InZnBr₃ (P1) by DFT (PBEsol) → calculated widest gap near the Fermi level 2.536 eV, calculated gap between filled and empty levels 2.536 eV
CaPdGa2Ge (I4mm), (100) surface, 8.2 Å film by PBEsol+SOC (remark: doubtful: it includes the strain energy of another functional's geometry) → surface energy 1.0 J/m2